Formula & Space group & System & Functional & Remark & Result \\
\hline
Ba3Zn2P4 & C2/m & - & r²SCAN+rVV10 & - & rms displacement of Ba along the a axis at 298 K 0.098 Å; square root of the b-axis mean-square displacement of Ba at 298 K 0.099 Å; root-mean-square displacement of barium along the c axis at 298 K 0.102 Å; rms displacement of Zn along the a axis at 298 K 0.098 Å; square root of the b-axis mean-square displacement of Zn at 298 K 0.104 Å; root-mean-square displacement of zinc along the c axis at 298 K 0.103 Å \\
YCu3S3 & P-31m & conduction-band electrons & r²SCAN+SOC & - & thermoelectric power (TEP) at 900 K with doping of 1e+18 per cubic centimetre -767 μV K⁻¹; thermoelectric power (TEP) at 900 K with doping of 1e+19 per cubic centimetre -570 μV K⁻¹; thermoelectric power (TEP) at 900 K with doping of 1e+20 per cubic centimetre -373 μV K⁻¹; thermoelectric power (TEP) at 900 K with doping of 1e+21 per cubic centimetre -186 μV K⁻¹ \\
Rh2TeO6 & P4_2/mnm & - & r2SCAN & has imaginary modes; may be too low, without LO-TO splitting & maximum phonon wavenumber 772 cm-1 \\
NaCl-type HoP & - & holes & HSE06 & - & thermoelectric power (TEP) at 300 K with doping of 1e+18 per cubic centimetre -5 μV K⁻¹; thermoelectric power (TEP) at 300 K with doping of 1e+19 per cubic centimetre -5 μV K⁻¹; thermoelectric power (TEP) at 300 K with doping of 1e+20 per cubic centimetre -3 μV K⁻¹; thermoelectric power (TEP) at 300 K with doping of 1e+21 per cubic centimetre 16 μV K⁻¹ \\
NaTlF4 & P3_121 & - & r2SCAN & signs depend on the cell's orientation & ionic Pockels coefficient r11 -0.08 pm/V; ionic Pockels coefficient r41 0.05 pm/V \\
TlMnAs3S6 & P31c & - & r²SCAN and PBEsol+U & - & maximum longitudinal piezoelectric modulus e 0.62 C/m²; max. longitudinal piezo coefficient d 7.5 pC/N; absolute value of the hydrostatic piezoelectric charge coefficient 8.4 pC/N; largest longitudinal open-circuit electric field per unit uniaxial stress 56.5 mV m/N; maximum k_t² 2.8 %; largest effective transverse piezoelectric coefficient of a clamped film 0.13 C/m² \\
scheelite-type LuVO4 & I4_1/a & holes & HSE06+SOC & - & thermoelectric power (TEP) at 600 K with doping of 1e+18 per cubic centimetre 815 μV K⁻¹; thermoelectric power (TEP) at 600 K with doping of 1e+19 per cubic centimetre 617 μV K⁻¹; thermoelectric power (TEP) at 600 K with doping of 1e+20 per cubic centimetre 419 μV K⁻¹; thermoelectric power (TEP) at 600 K with doping of 1e+21 per cubic centimetre 225 μV K⁻¹ \\
Gd3Sc5O12 & Ia-3d & - & r2SCAN & - & maximum phonon wavenumber 742 cm-1; arithmetic mean of the phonon frequencies 336 cm-1; equivalent Debye temperature for the first phonon frequency moment 644 K; widest phononic band gap 53 cm-1; E_ZPE 62.4 meV/atom; specific isochoric heat capacity c_v at T = 298 K 0.441 J/g·K \\
Ag2CdSnS4 & Pc & - & HSE06+SOC & - & relaxation-time-normalized electrical conductivity of the undoped crystal at 900 K 0.00034 ×10¹⁸ per Ω m s \\
cubic Na2MoO4 & - & evaluated at temperature T = 300 K & r2SCAN & - & κ_L 2.8 W m⁻¹ K⁻¹; lattice thermal conductivity κ_l in the absence of isotopic disorder 2.8 W m⁻¹ K⁻¹; lattice thermal conductivity at a grain size of 100 nm 2.3 W m⁻¹ K⁻¹; phononic thermal diffusivity 1.1 mm²/s; heat capacity at constant volume (C_v) 2.43 MJ/(m³ K); heat-capacity-weighted relative anharmonic linewidth (% of phonon frequency) 2.9 \\
BaSr2Si3O9 & P-1 & electrons & HSE06+SOC & - & thermoelectric power (TEP) at 300 K with doping of 1e+18 per cubic centimetre -390 μV K⁻¹; thermoelectric power (TEP) at 300 K with doping of 1e+19 per cubic centimetre -200 μV K⁻¹; thermoelectric power (TEP) at 300 K with doping of 1e+20 per cubic centimetre -61 μV K⁻¹ \\
Ba8Bi4O17 & P1 & - & HSE06 & - & high-frequency dielectric constant 4.41; index of refraction (n) 2.10; Δn 0.104; below-gap reflectance 0.126; clamped-ion polarisability 67.4 Å³ per formula unit \\
MgZnTe2 & P3m1 & - & r²SCAN+rVV10 & - & root-mean-square displacement of magnesium along the c axis at 298 K 0.131 Å; square root of the mean-square displacement (MSD) of Mg along an axis normal to c at 298 K 0.140 Å; root-mean-square displacement of zinc along the c axis at 298 K 0.134 Å; square root of the mean-square displacement (MSD) of Zn along an axis normal to c at 298 K 0.132 Å; root-mean-square displacement of tellurium along the c axis at 298 K 0.115 Å; square root of the mean-square displacement (MSD) of Te along an axis normal to c at 298 K 0.121 Å \\
CdZnSe2 & I-42d & - & r²SCAN+rVV10 and r²SCAN & - & maximum longitudinal piezoelectric modulus e 0.18 C/m²; max. longitudinal piezo coefficient d 3.1 pC/N; maximum shear piezoelectric coefficient d 5.4 pC/N; absolute value of the hydrostatic piezoelectric charge coefficient 0.0 pC/N; largest longitudinal open-circuit electric field per unit uniaxial stress 35.3 mV m/N; maximum k_t² 0.4 % \\
Ba3CoScO6 & R-3c & evaluated at temperature T = 600 K & r²SCAN+U & - & median group speed of heat-carrying modes in the direction of best heat conduction 2.8 km/s; median relaxation time τ of the heat carriers in the direction of maximum thermal conductivity 1.1 ps \\
Ba(BF4)2 & C2/m & - & r2SCAN & - & pressure shift rate of the highest-frequency vibrational mode 7.5 cm-1/GPa; Grüneisen constant of the highest-frequency vibration 0.27; lowest Grüneisen parameter among modes from 50 cm-1 upward -1.9; bulk modulus B 40 GPa \\
TaMn2B4 & Immm & - & r2SCAN & - & vibrational free energy at 50 K 84 meV/atom; vibrational free energy at 100 K 83 meV/atom; vibrational free energy at 200 K 78 meV/atom; vibrational free energy at 298 K 66 meV/atom; vibrational free energy at 600 K -1 meV/atom; vibrational free energy at 1000 K -143 meV/atom \\
scheelite-type AgTcO4 & I41/a & - & r²SCAN+SOC & - & undoped thermopower S at 900 K with relaxation time inversely proportional to the DOS -920 μV K⁻¹ \\
ZnPSeS2 & C2/m & holes & HSE06+SOC & - & thermoelectric power (TEP) at 900 K with doping of 1e+18 per cubic centimetre 709 μV K⁻¹; thermoelectric power (TEP) at 900 K with doping of 1e+19 per cubic centimetre 511 μV K⁻¹; thermoelectric power (TEP) at 900 K with doping of 1e+20 per cubic centimetre 314 μV K⁻¹; thermoelectric power (TEP) at 900 K with doping of 1e+21 per cubic centimetre 133 μV K⁻¹ \\
SrAl4Sb2O12 & I4/m & electrons & r²SCAN+SOC & - & thermoelectric power (TEP) at 900 K with doping of 1e+18 per cubic centimetre -533 μV K⁻¹; thermoelectric power (TEP) at 900 K with doping of 1e+19 per cubic centimetre -337 μV K⁻¹; thermoelectric power (TEP) at 900 K with doping of 1e+20 per cubic centimetre -156 μV K⁻¹ \\
LiSrGaN2 & C2/m & - & r2SCAN & - & single-axis rms displacement u_rms (Li, 298 K) 0.107 Å; single-axis rms displacement u_rms (Sr, 298 K) 0.089 Å; single-axis rms displacement u_rms (Ga, 298 K) 0.067 Å; single-axis rms displacement u_rms (N, 298 K) 0.080 Å \\
ordered Mg0.75Hg0.25Te & P-43m & - & r²SCAN+rVV10 & without LO-TO splitting & top zone-centre optical mode 271 cm-1 \\
PdAs2 & C2/c & evaluated at temperature T = 600 K & r2SCAN & - & cubic anharmonicity of the forces at classical thermal amplitudes as a percentage of the harmonic term 21; percentage of the inverse lifetime of heat-carrying phonons due to four-phonon collisions 18; coherences' conductivity κ_C as a percentage of total lattice thermal conductivity 1 \\
cubic antiperovskite Ca3SiO & - & holes & HSE06+SOC & - & thermoelectric power (TEP) at 300 K with doping of 1e+18 per cubic centimetre 377 μV K⁻¹; thermoelectric power (TEP) at 300 K with doping of 1e+19 per cubic centimetre 193 μV K⁻¹; thermoelectric power (TEP) at 300 K with doping of 1e+20 per cubic centimetre 68 μV K⁻¹ \\